Formula	Symmetry	Case	Theory	Remark	Result
gaseous CHF2I	-	name: difluoroiodomethane	ωB97M-V without VV10//ωB97X-D3(BJ)	-	permanent dipole moment 1.32 D
a Si dangling bond (backed by two Si and one Ge) near the interface of HfO2/SiO2 on Si0.75Ge0.25(001) strained to Si	-	0.4 Å into the Si0.75Ge0.25 from interface 1, the upper (001) face of Si0.75Ge0.25 against SiO2, total charge 0, reaction: Si• + H2 → Si-H + H	r²SCAN + harmonic transition-state theory	one path at one site in one model; the released atom ends up bonded, not free; a higher saddle may be missing; only H's modes are counted; no tunnelling; the same calculation in HSE06 missed its lab check	k$_{f}$,H/k$_{f}$,D at 125 °C 5.3; k$_{f}$,H/k$_{f}$,D at 400 °C 2.9
cleavage of the AlCl–NiPr$_{2}$ bond in gas-phase AlCl(NiPr$_{2}$)	-	-	PBE0-D3(BJ)//ωB97X-D3(BJ)	not checked against measurements	ΔE$_{diss}$(0 K) 1.87 eV
CuAu-ordered GaAlAs2	P-4m2	Li on Ga's site, an ordered alloy	HSE06 hybrid DFT	may be too deep	(0/-1) charge transition level above the VBM 0.25 eV; (0/-1) charge transition level below the CBM 1.60 eV; (-1/-2) charge transition level above the VBM 0.49 eV; (-1/-2) charge transition level below the CBM 1.36 eV
amorphous In-Zn mixed oxide with a molar In-to-Zn ratio of 2:1	-	H that isn't a hydroxyl's at interstitial H (charge 0; with a neutral H atom or a hole on O)	HSE06 on r²SCAN geometries	a learned potential made the glass; such forms are almost never the stable ones; most sites ionize in HSE06	¹H hyperfine Fermi contact term (4-site average) 928 MHz; min a$_{iso}$(¹H) over 4 sites 869 MHz; ¹H Fermi contact hyperfine coupling (highest of 4 sites) 1020 MHz; 1σ width of the distribution of ¹H isotropic hyperfine couplings over 4 sites 64 MHz
dissociative (e,2e) ionization of gas-phase Si(SiH$_{3}$)Cl$_{3}$ to SiH$_{3}$⁺ and neutral SiCl$_{3}$	-	-	ωB97M-V//ωB97X-D3(BJ)	not checked against measurements	thermodynamic threshold (T = 0 K) 11.33 eV
diamond cubic Si	Fd-3m	Zn on Si's site next to interstitial Na, in its lowest form at each charge	r2SCAN meta-GGA	-	(0/-1) charge transition level above the VBM 0.13 eV; pressure coefficient of the (0/-1) charge transition level with respect to the valence band edge -5 meV/GPa; linear pressure coefficient of E$_{CBM}$ − ε(0/-1) -13 meV/GPa
amorphous Ta$_{2}$O$_{5}$ film surface with an areal OH density of 4.7/nm²	-	reaction O-H* + MoO2Cl2 → O-MoO2Cl* + HCl at a full inhibitor layer of trimethoxy(propyl)silane (bound by Si(nPr)(OMe)3 + H* → SiC5H13O2* + CH4O; 1.6 per nm²), less one molecule per cell,, 1.27 nm² cell, gas at 10 Pa	transition-state theory on HSE06-D3(BJ)//r²SCAN+rVV10	not checked against measurements; an unconfirmed saddle; one patch of a glass that a learned potential made; the slab has a lower form; with estimated vibrations	E$_{a}$(from adsorbed state, 400 °C) in the Arrhenius rate law 0.76 eV; log10 of the first-order rate constant for reaction of the adsorbed species, in s⁻¹, at 400 °C 7.5; log10 of the reaction probability per surface collision at 400 °C -0.9
a-InGaZnO$_{4}$ at a low density of 5.53 g/cm³	-	Zn atom (bonded to 3 O and 1 H; to 4 O without the defect; 1.74 Å from the defect) at interstitial H (charge -1; as H on metal; nearest metals Zn at 1.6 Å, Zn at 1.7 Å, In at 2.3 Å, Ga at 3.3 Å and Zn at 3.5 Å)	HSE06 on r²SCAN geometries	such values missed their lab check; a learned potential made the glass; usually not the lowest form at this charge	⁶⁷Zn quadrupole coupling C_Q (eQV_zz/h) 38.6 MHz
β-Si3N4	P63/m	C on Si's site next to interstitial O, charge -2, C1 symmetry, atom: the defect's C, with 1 O and 2 N as neighbours	r2SCAN meta-GGA	further local modes may be missing	Einstein frequency along the stiffest axis (all other atoms fixed) 1336 1/cm; single-atom vibrational frequency along the axis of intermediate stiffness with all other atoms frozen 969 1/cm; lowest principal Einstein frequency of the atom with the rest of the lattice held fixed 631 1/cm
Mo(110)-(2×1) with 0.5 ML of O in threefold hollow sites	-	As atom (bonded to 3 H, and to Mo of the surface) of intact adsorbed AsH3, coverage 0.89 per nm²	r²SCAN ΔSCF on r²SCAN+rVV10 geometries	not checked against measurements; at best metastable, as a reacted form is lower	ΔE$_{B}$(As 3d5/2) relative to As bound to 3 H in AsH$_{3}$(g), with the adsorbate-free work function φ added to the Fermi-referenced E$_{B}$ -1.23 eV; As 3d5/2 BE shift due to initial-state effects, relative to As with bonds to 3 H in AsH$_{3}$ vapor, with the adsorbate-free surface's WF added 1.87 eV; final-state (FS) term of the As 3d5/2 CLS (ref. As bound to 3 H in AsH$_{3}$ gas, adsorbate-free surface WF added) -3.10 eV
bare Rh(111) surface	-	Cl atom (bonded to Si) of intact adsorbed SiCl4, coverage 1.01 per nm²	r²SCAN+rVV10	at best metastable, as a reacted form is lower	Cl–Si bond length 2.02 Å; z coordinate relative to the highest non-hydrogen atom of the slab without adsorbate 5.5 Å
dipolar dissociation (DD) channel e⁻ + GaCl$_{2}$(NSi$_{2}$H$_{6}$) → Cl⁻ + [GaCl(NSi$_{2}$H$_{6}$)]⁺ + e⁻ (gas phase)	-	-	PBE0-D3(BJ)//ωB97X-D3(BJ)	not checked against measurements	thermodynamic threshold (T = 0 K) 8.01 eV
amorphous In-Zn mixed oxide with a molar In-to-Zn ratio of 1:1	-	Zn atom (bonded to 4 O at 1.96 to 2.06 Å), defect-free, quenched sample 3	LAK on r²SCAN geometries	such values missed their lab check; a learned potential made the glass	⁶⁷Zn quadrupole coupling C_Q (eQV_zz/h) 18.4 MHz
pristine Cu(111)	-	inhibitor layer of acetic acid (bound by AcOH → C2H3O2* + ½ H2), 1.48 nm² cell, 0.7 molecules per nm²	r²SCAN+rVV10	-	A$_{vdW}$/A$_{surface}$, with A$_{vdW}$ the area covered by the molecules' van der Waals spheres 0.11; maximum opening diameter 10.7 Å; mean molecular height above the surface, measured to the topmost atom 4.5 Å
TiN(100) (clean surface)	-	reaction [CH3S]* + MoCl5 → Cl* + [CH3S]MoCl4 at a full inhibitor layer of methanethiol (bound by MeSH → CH3S* + ½ H2; 6.2 per nm²), 1.78 nm² cell, gas at 10 Pa	transition-state theory on optB88-vdW//r²SCAN+rVV10	not checked against measurements; from a constrained structure, not a true saddle; its electronic state is in doubt; other bonds change too; the adsorbed precursor is ionized, so this holds only at about one per cell; with estimated vibrations	log10 of net reaction events per site per second at 250 °C, disregarding competing reactions 0.4; log10 of net reaction events per site per second at 400 °C, disregarding competing reactions 0.0; log10 of net reaction events per site per second at 550 °C, disregarding competing reactions -0.3
amorphous SiO$_{2}$ film surface with an areal OH density of 4.1/nm²	-	reaction [C11H19O2]* + Hf(NMe2)4 → NMe2* + [C11H19O2]Hf(NMe2)3* (Hf(NMe2)4 = tetrakis(dimethylamido)hafnium) at a full inhibitor layer of 2,2,6,6-tetramethyl-3,5-heptanedione (enol) (bound by Hthd + OH* → C11H19O2* + H2O; 1.4 per nm²), less one molecule per cell,, 1.45 nm² cell	optB88-vdW//r²SCAN+rVV10	not checked against measurements; from a constrained structure, not a true saddle; one patch of a glass that a learned potential made; the slab has a lower form	transition-state level, with the zero of energy at the separated reactants 0.71 eV; activation energy E$_{a}$ referenced to the adsorbed state 2.14 eV
an O vacancy holding two H in amorphous In-Ga-Zn oxide (In:Ga:Zn = 2:1:2)	-	mean over sites	r²SCAN + transition-state theory	a learned potential made the glass; not checked against measurements	log10 rate constant (s⁻¹) at 100 °C for M–H → M′–H transfer over the lowest barrier, q = 0 5.5; log10 rate constant (s⁻¹) at 250 °C for M–H → M′–H transfer over the lowest barrier, q = 0 7.7; log10 rate constant (s⁻¹) at 400 °C for M–H → M′–H transfer over the lowest barrier, q = 0 8.9
gaseous SiClBr2I⁺	-	doublet, cation of: dibromochloroiodosilane	ωB97X-D3(BJ)	-	integrated spin density on the Cl atom (Hirshfeld partitioning) 0.00; min. Hirshfeld spin on one Br atom 0.00; maximum Hirshfeld N$_{α}$ − N$_{β}$ on one Br atom 0.29; integrated spin density on the I atom (Hirshfeld partitioning) 0.70
reaction CoH(PF3)4(g) + 1/2 AlCl3(g) → Co(s) + 1/2 AlCl(g) + 4 PF3(g) + HCl(g)	-	-	r²SCAN+rVV10//rev-vdW-DF2	this method missed its lab check, putting depositions too far uphill	electronic energy change of the reaction, ΔE 4.79 eV; reaction free energy at 200 °C with each gas at 1 bar 1.48 eV; reaction free energy at 300 °C with each gas at 1 bar 0.86 eV; reaction free energy at 400 °C with each gas at 1 bar 0.24 eV
gallium phosphide GaP	-	antisite P on the Ga sublattice, charge +2, atom: P with 4 P at 2.24 Å, part of the defect	HSE06 ΔSCF on r²SCAN geometries	such values missed their lab check, which had only other elements	binding-energy shift of the P 2p photoemission peak from its position in the defect-free material 3.69 eV
organosilicate glass (SiCOH) with CH2 as a quarter of its bridges (modelled as Si32C16O48H32)	-	reaction Si-C + HCl → Si-Cl + H-C of one molecule with one Si-C bond, mean over 3 typical bonds	rev-vdW-DF2 on r²SCAN+rVV10 geometries	the same calculation in r2SCAN+rVV10 missed its lab check on reaction energies; the glass is a bond-switching model	reaction energy relative to the gas-phase molecule and the pristine glass (negative = exothermic) 0.35 eV
the gas-phase dissociation Mo(CO)6⁺ → Mo(CO)5 + CO⁺	-	-	ωB97M-V//ωB97X-D3(BJ)	not checked against measurements; far from the other functionals	dissociation energy D_0 7.82 eV
amorphous Al$_{2}$O$_{3}$ with 7.2 F atoms/nm²	-	O atom (bonded to C) of intact adsorbed CoCp(CO)2, coverage 0.90 per nm²	PBEsol ΔSCF on r²SCAN+rVV10 geometries	not checked against measurements; one small patch, and a learned potential made the glass; the surface is metastable, as it has a lower form; a bond of the surface opens	core-level O 1s binding-energy shift (relative to O bonded to C in gaseous CoCp(CO)2) 0.59 eV